Task: estimate the PBEsol result for InGa2AlO6 (space group No. 15).
Answer: electron effective mass m* 0.26 mₑ

Task: estimate the r2SCAN result for Sr2WAgO6 (space group C2/m).
Answer: lattice parameter a 10.24 Å, lattice parameter b 5.561 Å and c-axis lattice parameter 5.637 Å

Q: What does HSE06 give for the (100) surface plane of ordered In0.75Ga0.25P (space group No. 121) (film 11.5 angstroms in thickness)?
A: The average nearest-neighbour interatomic distance is 2.448 Å, the vertical distance between the film's topmost and bottommost nuclei is 11.48 Å and the shortest nearest-neighbor distance is 2.263 Å.

Q: What does r2SCAN give for the (010) surface plane of CrRh5 (space group No. 65) (film 16.8 angstroms in thickness)?
A: The magnetic moment per atom is 0.18 μB/atom.

Task: estimate the r2SCAN result for BaCu4P2 (space group No. 12).
Answer: lattice parameter a 3.957 Å, lattice parameter b 15.21 Å and c-axis lattice parameter 4.023 Å

Q: What does HSE06 give for the (010) surface plane of CaAuZn2 (space group No. 63) (film 9.9 angstroms in thickness)?
A: The work function φ is 2.81 eV.

Task: estimate the PBEsol result for Cd on the Al site (next to 9 Al and 3 Mn) in Mn5Al8 (space group No. 160) (1 out of 16) (remark: doubtful).
Answer: density of states N(E) averaged over approximately EF ± 0.4 eV 0.614 states/eV per atom, DOS spin polarization near EF -16.67 %, cell spin magnetic moment 10.67 μ_B and max. atomic spin moment ms 2.251 μ_B

Q: What does r2SCAN give for Rb2LiRhH6 (space group No. 164)?
A: The lattice parameter a is 5.963 Å and the c-axis lattice parameter is 4.897 Å.